{"compound": "a-SiO2 (4.1 OH/nm²)", "system": "HCOOH adsorbed, slab cell with a surface area of 1.45 nm²", "method": "transition-state theory on rev-vdW-DF2//r²SCAN+rVV10", "remark": "not checked against measurements; one patch of a glass that a learned potential made; the slab has a lower form", "Arrhenius activation energy E_a,des for desorption of the intact molecule, T = 250 °C [eV]": 0.74, "log10 of the molecular desorption rate constant in s⁻¹ at 150 °C": 8.5, "log10 of the molecular desorption rate constant in s⁻¹ at 250 °C": 10.2, "log10 of the molecular desorption rate constant in s⁻¹ at 350 °C": 11.3, "log10 of the molecular desorption rate constant in s⁻¹ at 450 °C": 12.1}
{"compound": "a-Si3N4 surface bearing 4.3 NH2 groups and 4.3 NH groups per nm²", "system": "(cyclopentadienyl)tris(dimethylamido)hafnium adsorbed on a full inhibitor layer of benzotriazole (bound by benzotriazole + NH2* → C6H4N3* + NH3; 3.4 per nm²), less one molecule per cell,, slab cell with a surface area of 1.16 nm²", "method": "transition-state theory on optB88-vdW//r²SCAN+rVV10", "remark": "not checked against measurements; one patch of a glass that a learned potential made; the slab has a lower form; with estimated vibrations", "Arrhenius activation energy E_a,des for desorption of the intact molecule, T = 250 °C [eV]": 1.13, "log10 of the molecular desorption rate constant in s⁻¹ at 150 °C": 5.6, "log10 of the molecular desorption rate constant in s⁻¹ at 250 °C": 8.2, "log10 of the molecular desorption rate constant in s⁻¹ at 350 °C": 10.0}
{"compound": "bare W(110)", "system": "SiH2I2 adsorbed on a full inhibitor layer of aniline (bound by aniline → C6H6N* + ½ H2; 2.0 per nm²), 1.48 nm² cell", "method": "transition-state theory on r²SCAN+rVV10", "remark": "not checked against measurements; with estimated vibrations", "Arrhenius activation energy E_a,des for desorption of the intact molecule, T = 400 °C [eV]": 3.15, "log10 of the pre-exponential factor for molecular desorption in s⁻¹ at 400 °C": 17.3, "log10 of the molecular desorption rate constant in s⁻¹ at 250 °C": -13.1, "log10 of the molecular desorption rate constant in s⁻¹ at 400 °C": -6.3, "log10 of the molecular desorption rate constant in s⁻¹ at 550 °C": -2.0}
{"compound": "amorphous HfO2 with 6.7 OH per nm², carrying the product of O-H* + RuO4 → O-RuO3(OH)*", "system": "H2 adsorbed, slab cell with a surface area of 1.19 nm²", "method": "transition-state theory on r²SCAN+rVV10", "remark": "not checked against measurements; one patch of a glass that a learned potential made", "Arrhenius activation energy E_a,des for desorption of the intact molecule, T = 250 °C [eV]": 0.03, "log10 of the pre-exponential factor for molecular desorption in s⁻¹ at 250 °C": 12.7, "log10 of the molecular desorption rate constant in s⁻¹ at 150 °C": 12.2, "log10 of the molecular desorption rate constant in s⁻¹ at 250 °C": 12.3, "log10 of the molecular desorption rate constant in s⁻¹ at 350 °C": 12.4, "log10 of the molecular desorption rate constant in s⁻¹ at 450 °C": 12.4}
{"compound": "a-Al2O3 (7.2 OH/nm²)", "system": "tricarbonyl(trimethylenemethane)ruthenium adsorbed on a full inhibitor layer of bis(dimethylamino)dimethylsilane (bound by SiMe2(NMe2)2 + H* → SiC4H12N* + C2H7N; 1.8 per nm²), less one molecule per cell,, slab cell with a surface area of 1.11 nm²", "method": "transition-state theory on r²SCAN+rVV10", "remark": "not checked against measurements; one patch of a glass that a learned potential made; the slab has a lower form; with estimated vibrations", "Arrhenius activation energy E_a,des for desorption of the intact molecule, T = 250 °C [eV]": 0.69, "log10 of the pre-exponential factor for molecular desorption in s⁻¹ at 250 °C": 17.6, "log10 of the molecular desorption rate constant in s⁻¹ at 150 °C": 9.3, "log10 of the molecular desorption rate constant in s⁻¹ at 250 °C": 10.9, "log10 of the molecular desorption rate constant in s⁻¹ at 350 °C": 11.9}
{"compound": "clean TiN(100)", "system": "MoCl5 adsorbed on a full inhibitor layer of 3-hexyne (bound by hexyne → C6H9* + ½ H2; 2.8 per nm²), slab cell with a surface area of 1.78 nm²", "method": "transition-state theory on r²SCAN+rVV10", "remark": "not checked against measurements; with estimated vibrations", "Arrhenius activation energy E_a,des for desorption of the intact molecule, T = 400 °C [eV]": 2.90, "log10 of the pre-exponential factor for molecular desorption in s⁻¹ at 400 °C": 19.3, "log10 of the molecular desorption rate constant in s⁻¹ at 250 °C": -8.7, "log10 of the molecular desorption rate constant in s⁻¹ at 400 °C": -2.4, "log10 of the molecular desorption rate constant in s⁻¹ at 550 °C": 1.5}
{"compound": "bare Ru(0001)", "system": "HfI4 adsorbed, 1.01 nm² cell", "method": "transition-state theory on r²SCAN+rVV10", "Arrhenius activation energy E_a,des for desorption of the intact molecule, T = 250 °C [eV]": 5.56, "log10 of the pre-exponential factor for molecular desorption in s⁻¹ at 250 °C": 17.5, "log10 of the molecular desorption rate constant in s⁻¹ at 150 °C": -48.7, "log10 of the molecular desorption rate constant in s⁻¹ at 250 °C": -36.0, "log10 of the molecular desorption rate constant in s⁻¹ at 350 °C": -27.4, "log10 of the molecular desorption rate constant in s⁻¹ at 450 °C": -21.2}
{"compound": "clean Cu(111) surface", "system": "dichlorobis(cyclopentadienyl)hafnium adsorbed on a full inhibitor layer of acetylacetone (enol) (bound by Hacac → C5H7O2* + ½ H2; 2.7 per nm²), slab cell with a surface area of 1.48 nm²", "method": "transition-state theory on optB88-vdW//r²SCAN+rVV10", "remark": "not checked against measurements; the inhibitors move aside, over an unknown barrier; with estimated vibrations", "Arrhenius activation energy E_a,des for desorption of the intact molecule, T = 250 °C [eV]": 0.92, "log10 of the molecular desorption rate constant in s⁻¹ at 150 °C": 6.7, "log10 of the molecular desorption rate constant in s⁻¹ at 250 °C": 8.8, "log10 of the molecular desorption rate constant in s⁻¹ at 350 °C": 10.2}
{"compound": "clean Mo(110) surface", "system": "Mo(CO)6 adsorbed on a full inhibitor layer of benzenethiol (bound by PhSH → C6H5* + S* + ½ H2; 2.0 per nm²), less one molecule per cell,, slab cell with a surface area of 1.54 nm²", "method": "transition-state theory on r²SCAN+rVV10", "remark": "not checked against measurements; the adsorbed molecule has taken so much charge that it has all but reacted; with estimated vibrations", "Arrhenius activation energy E_a,des for desorption of the intact molecule, T = 250 °C [eV]": 5.19, "log10 of the pre-exponential factor for molecular desorption in s⁻¹ at 250 °C": 20.5, "log10 of the molecular desorption rate constant in s⁻¹ at 150 °C": -41.2, "log10 of the molecular desorption rate constant in s⁻¹ at 250 °C": -29.4, "log10 of the molecular desorption rate constant in s⁻¹ at 350 °C": -21.4}
{"compound": "clean Pt(111) surface", "system": "acetic acid adsorbed, slab cell with a surface area of 1.07 nm²", "method": "transition-state theory on rev-vdW-DF2//r²SCAN+rVV10", "remark": "this method missed its lab check on desorption; its electronic state is in doubt", "Arrhenius activation energy E_a,des for desorption of the intact molecule, T = 250 °C [eV]": 0.58, "log10 of the molecular desorption rate constant in s⁻¹ at 150 °C": 9.5, "log10 of the molecular desorption rate constant in s⁻¹ at 250 °C": 10.9, "log10 of the molecular desorption rate constant in s⁻¹ at 350 °C": 11.8, "log10 of the molecular desorption rate constant in s⁻¹ at 450 °C": 12.4}